Computed values

r2SCAN predicts that the carbon interstitial (C_i) in the vicinity of the SiO2–4H-SiC(11-20) interface (0.7 Å into the amorphous SiO2 from interface 2, bonded to 1 C + 1 O at charge +2, bonded to 1 C + 1 O + 1 Si at charge -2) (remark: one site in one model; shallow levels aren't counted) has a stable charge state at the VBM of 4H-SiC of 2 e and a most stable charge state when EF lies at the CBM of 4H-SiC of 0.00 e.